| formula | symmetry | method | magnitude of e²qQ/h at the In site [MHz] | highest nuclear quadrupole resonance frequency of indium [MHz] | electric field gradient Vzz at V [×10²¹ V/m²] | V quadrupolar asymmetry parameter ηQ | magnitude of e²qQ/h at the V site [MHz] | highest nuclear quadrupole resonance frequency of vanadium [MHz] |
|---|---|---|---|---|---|---|---|---|
| NaIn2VF6 | R-3m | r²SCAN+U | 5.00 | 0.832 | 8.76 | 0.01 | 11.0 | 2.36 |